Al$_{2}$PAs in P3m1, +2% (0001) biaxial strain, out-of-plane dimension fixed by DFT-LDA => energy difference ΔE with respect to the unstrained lattice 10.29 meV atom⁻¹, mean in-plane stress (negative in compression) 3.739 GPa